* InGaZnO<sub>4</sub> (amorphous, bare surface), O atom (bonded to H and C; donating an H bond to O) of intact adsorbed HCOOH, adsorption density 0.86 nm⁻²: r2SCAN ΔSCF on r2SCAN+rVV10 geometries (remark: not checked against measurements; one small patch, and a learned potential made the glass; at best metastable, as a reacted form is lower) ΔE<sub>B</sub>(O 1s) referenced to gas-phase HCOOH (O bonded to H and C) -0.96 eV, initial-state part of the O 1s shift (relative to O bonded to H and C in gaseous HCOOH) 0.82 eV, final-state (screening) part of the O 1s shift (relative to O bonded to H and C in gaseous HCOOH) -1.78 eV
* gas-phase reaction Fe(CO)4(PF3) → Fe(CO)4 + PF3: a collision-limit estimate on CCSD(T)//PBE0-D3(BJ) (remark: not checked against measurements; a ground state's spin is unsure; a large T1 diagnostic) log₁₀ of the upper-bound high-pressure-limit rate coefficient in s⁻¹ at 200 °C -1.5, log₁₀ of the upper-bound high-pressure-limit rate coefficient in s⁻¹ at 300 °C 2.3, log₁₀ of the upper-bound high-pressure-limit rate coefficient in s⁻¹ at 400 °C 4.8
* the reaction MoF6* + Si* → MoF5* + SiF* on Mo(110): harmonic transition-state theory on rev-vdW-DF2 (remark: this method missed its lab check on barriers; only an estimate, as no saddle converged; further bonds break past the saddle) log₁₀(k_−1/s⁻¹), reverse step, per site with θ = 1 for each reacting adsorbate, T = 300 °C -9.8
* coincidence interface of NiAl(110) with Al-terminated α-Al2O3(0001), coincidence-site match of 8:5 surface cells, θ = 0°, Al<sub>2</sub>O<sub>3</sub> strain -1.8%, -3.7%: PBEsol (remark: the same calculation in r2SCAN missed its lab check; an idealized interface; the partner is strained, as a thick film wouldn't be; a lower structure may exist; the conductor's atoms have changed the termination; the work of separation splits a layer arbitrarily) separation energy of the interface, with interfacial atoms staying on their original sides 2.91 J m⁻²